Compound, Space group, System, Theory, Result, measured
BiGaO3, P-1, -, DD-RSH-CAM, calculated widest DOS gap near the Fermi level E_F 5.255 eV; calculated E_LUMO − E_HOMO 5.255 eV, -
Cd3Zn3S2Se4, Pm, "Cl_S (next to 2 Cd and 2 Zn), 1 of 4 replaced", HSE06, calculated widest DOS gap near the Fermi level E_F 1.492 eV; calculated E_LUMO − E_HOMO 0.000 eV, -
AgHS, Aem2, "Cl_S, 1 of 8 replaced", HSE06+D3(BJ), calculated widest DOS gap near the Fermi level E_F 1.778 eV; calculated E_LUMO − E_HOMO 0.000 eV, -
Na2MnP2O7, P-1, "Cd_Na (5-fold site), 1 of 8 replaced", HSE06, calculated widest DOS gap near the Fermi level E_F 2.087 eV; calculated E_LUMO − E_HOMO 1.450 eV; maximum site-projected spin moment 4.470 μ_B, -
cinnabar-type HgO, -, -, rev-vdW-DF2, calculated widest DOS gap near the Fermi level E_F 1.347 eV; calculated E_LUMO − E_HOMO 1.347 eV, HgO (Pnma): band gap 2.2 eV
Cs2CdS2, Ibam, "Cl_S, 1 of 12 replaced", HSE06, calculated widest DOS gap near the Fermi level E_F 1.651 eV; calculated E_LUMO − E_HOMO 0.910 eV; cell spin magnetic moment 1 μ_B; maximum site-projected spin moment 0.177 μ_B, -
ordered Mg0.2Cd0.8O, I-4, -, PBEsol, calculated widest DOS gap near the Fermi level E_F 0.220 eV; calculated E_LUMO − E_HOMO 0.220 eV, -
LiCrP2O7, P21, -, DD-RSH-CAM, calculated widest DOS gap near the Fermi level E_F 8.390 eV; calculated E_LUMO − E_HOMO 8.390 eV; maximum site-projected spin moment 2.658 μ_B, -
LiAg3Br4, I-42m, "Pb_Li, 1 of 4 replaced", HSE06, calculated widest DOS gap near the Fermi level E_F 2.979 eV; calculated E_LUMO − E_HOMO 0.000 eV, -
ScInS3, Cc, "Sb_S (next to 2 In and 1 Sc), 1 of 18 replaced", r²SCAN+D3(BJ)-ATM, calculated widest DOS gap near the Fermi level E_F 0.723 eV; calculated E_LUMO − E_HOMO 0.723 eV, -
ScAu3O6, P-1, "P_O (site 2 of 3), 8.33% P-doped", DSH, calculated widest DOS gap near the Fermi level E_F 2.177 eV; calculated E_LUMO − E_HOMO 2.177 eV; cell spin magnetic moment 1 μ_B; maximum site-projected spin moment 0.522 μ_B, -
Ca2VN3, Cmc21, "Ta_V, 1 of 6 replaced", PBEsol, calculated widest DOS gap near the Fermi level E_F 1.978 eV; calculated E_LUMO − E_HOMO 1.978 eV, -